{"formula": "CsGeO6Cl", "sg": "P312", "case": "+0.8% uniaxial strain along [11-20]", "xc": "optB88-vdW", "electron effective mass m* [m_e]": 0.65}